DFT results

Crystal, Space group, System, Method, Mean atomic volume [A^3/atom]
IrCo3 intermetallic, Cmmm, -1.5% biaxial strain in the (001) plane, SevenNet-l3i5 (machine-learned potential), 11.4